First-principles data

Q: What does transition-state theory on optB88-vdW//r2SCAN+rVV10 give for the reaction O-[C5H13O2Si]* + MoF6 → O-MoF5* + [C5H13O2Si]F at a full inhibitor layer of trimethoxy(propyl)silane (bound by Si(nPr)(OMe)3 + H* → SiC5H13O2* + CH4O; 2.8 per nm²) on amorphous SiO2 with 4.1 OH per nm² (1.45 nm² cell, gas at 10 Pa) (remark: not checked against measurements; an unconfirmed saddle; one patch of a glass that a learned potential made; the slab has a lower form; with estimated vibrations)?
A: The lg(r_net / s⁻¹) per site, competing pathways excluded, T = 250 °C is -10.2, the lg(r_net / s⁻¹) per site, competing pathways excluded, T = 400 °C is -7.8 and the lg(r_net / s⁻¹) per site, competing pathways excluded, T = 550 °C is -6.2.